Calculated properties

Q: What does rev-vdW-DF2 with HSE06 band edges give for Pb_Zr in HfZrO₄ (P2₁) (ordered alloy, chemical potentials referenced to the elemental phases) (remark: not checked against measurements)?
A: The ΔHf (EF = E_VBM + Eg/2) is 8.32 eV and the favoured charge state with the Fermi energy at the middle of the band gap is -2 e.

Task: estimate the r2SCAN with HSE06 band edges result for Ce_Al in YAl₃N₄ (Cm) (ordered compound, not a random alloy, Wyckoff site 2a, 4 × N at d_avg = 1.96 Å, Δμi = 0 for every element i (relative to the pure element)) (remark: not converged with the cell's size; not checked against measurements).
Answer: ΔHf (EF = E_VBM + Eg/2) 0.42 eV and favoured charge state with the Fermi energy at the middle of the band gap 1 e

Q: What does r2SCAN+rVV10 with HSE06 band edges give for Ni_Mo in 2H-MoTe₂ (P6₃/mmc) (chemical potentials referenced to the elemental phases) (remark: not checked against measurements)?
A: The ΔHf (EF = E_VBM + Eg/2) is 2.04 eV and the favoured charge state with the Fermi energy at the middle of the band gap is 0.00 e.

Q: What does rev-vdW-DF2 with HSE06 band edges give for interstitial Li in As2Se3 (C2/m) (with the pure elements as reservoirs) (remark: a lower state may be missing; not checked against measurements)?
A: The ΔHf (EF = E_VBM + Eg/2) is -1.60 eV and the favoured charge state with the Fermi energy at the middle of the band gap is 1 e.

Q: What does HSE give for Wᵢ in zeta-Nb₂O₅ (chemical potentials referenced to the elemental phases) (remark: a lower state may be missing; an unsure finite-size correction; the guest may have taken a host atom's site; a hybrid suits this metal reservoir poorly; not checked against measurements)?
A: The ΔHf (EF = E_VBM + Eg/2) is -5.14 eV, the favoured charge state with the Fermi energy at the middle of the band gap is 6 e and the formation energy (charge +6, Fermi level at VBM) is -17.39 eV.

Task: estimate the HSE result for Agᵢ in 2H-MoSe₂ (chemical potentials referenced to the elemental phases) (remark: a lower state may be missing; not checked against measurements).
Answer: ΔHf (EF = E_VBM + Eg/2) 1.89 eV, favoured charge state with the Fermi energy at the middle of the band gap 1 e, formation energy (charge +1, Fermi level at VBM) 1.19 eV and formation energy (charge 0, Fermi level at VBM) 2.41 eV

Task: estimate the HSE result for Cu_Bi in Aurivillius-phase SrBi₂Ta₂O₉ (Cmc2₁) (chemical potentials referenced to the elemental phases) (remark: not checked against measurements).
Answer: ΔHf (EF = E_VBM + Eg/2) 1.97 eV, favoured charge state with the Fermi energy at the middle of the band gap -1 e, formation energy (charge +4, Fermi level at VBM) -0.71 eV, formation energy (charge +3, Fermi level at VBM) -0.22 eV, formation energy (charge 0, Fermi level at VBM) 2.73 eV and formation energy (charge -1, Fermi level at VBM) 3.85 eV

Q: What does r2SCAN+rVV10 with HSE06 band edges give for Ca_Zn in zinc-blende ZnTe (chemical potentials referenced to the elemental phases) (remark: not checked against measurements)?
A: The ΔHf (EF = E_VBM + Eg/2) is -1.32 eV and the favoured charge state with the Fermi energy at the middle of the band gap is 0.00 e.

Q: What does r2SCAN+rVV10 with HSE06 band edges give for Cr_Mg in MgZnSe₂ (P-4m2) (ordered alloy, chemical potentials referenced to the elemental phases) (remark: not checked against measurements)?
A: The ΔHf (EF = E_VBM + Eg/2) is 2.32 eV and the favoured charge state with the Fermi energy at the middle of the band gap is 0.00 e.

Task: estimate the r2SCAN+rVV10 with HSE06 band edges result for Ta_Sb in BiSbTe₃ (P2/m) (ordered alloy, chemical potentials referenced to the elemental phases) (remark: an unsure finite-size correction; not checked against measurements).
Answer: ΔHf (EF = E_VBM + Eg/2) 0.19 eV and favoured charge state with the Fermi energy at the middle of the band gap 2 e

Task: estimate the HSE result for Y_Zn in Zn₄SeS₃ (P-43m) (ordered alloy, chemical potentials referenced to the elemental phases) (remark: a hybrid suits this metal reservoir poorly; not checked against measurements).
Answer: ΔHf (EF = E_VBM + Eg/2) -1.78 eV, favoured charge state with the Fermi energy at the middle of the band gap 1 e and formation energy (charge +1, Fermi level at VBM) -3.30 eV

Q: What does r2SCAN with HSE06 band edges give for Pd_Al in Ga₃AlP₄ (P-43m) (ordered alloy, under the most favorable growth conditions for the defect, Δμ_Pd = -0.74 eV and Δμ_Al = -1.12 eV relative to the elemental phases) (remark: not checked against measurements)?
A: The ΔHf (EF = E_VBM + Eg/2) is 2.08 eV.